DFT results

Within r²SCAN, BaCdO2 (P4/mmm) is found to have a bulk modulus B of 88 GPa.
Cu₄MgO₅ (I4/m, tetragonal) was studied in r²SCAN, where its bulk modulus B equals 122 GPa.
B₃N₄Si (R-3m, rhombohedral) was studied in r²SCAN, where its bulk modulus B equals 113 GPa.
Within r²SCAN, NaO₆RuSr₃ (R-3c, rhombohedral) is found to have a bulk modulus B of 104 GPa.
HgNa₂O₂ (I4/mmm, tetragonal) was studied in r²SCAN, where its bulk modulus B equals 51 GPa.
Within r²SCAN, Ni2Pt3 (C2/m) is found to have a bulk modulus B of 236 GPa.
Within r²SCAN, Al₄Ni₃O₁₂Sm (Im-3, cubic) is found to have a bulk modulus B of 236 GPa.
Within r²SCAN, FePd₁₄Th₅ (C2/m, monoclinic) is found to have a bulk modulus B of 140 GPa.